Q: What does HISS give for a native germanium interstitial (Ge$_{i}$) in Ge-I (spin magnetic moments of 0 and 1 μB in charge states +2 and +1, respectively) (remark: one charge is never the lowest (negative U); such values missed their lab check)?
A: The relaxation energy (charge +2, from the geometry of charge +1) is 1.07 eV.

Task: estimate the DD-r2SCAN result for oxygen-site bromine (BrO) in sapphire (Al$_{2}$O$_{3}$) (spin magnetic moments of 1 and 0 μB in charge states 0 and -1, respectively) (remark: one charge is never the lowest (negative U); such values missed their lab check).
Answer: relaxation energy (charge 0, from the geometry of charge -1) 2.01 eV, Huang Rhys factor (charge 0, from the geometry of charge -1) 34, effective phonon energy (charge 0, along the 0/-1 configuration coordinate) 54 meV, relaxation energy (charge -1, from the geometry of charge 0) 1.78 eV, Huang Rhys factor (charge -1, from the geometry of charge 0) 27 and effective phonon energy (charge -1, along the 0/-1 configuration coordinate) 58 meV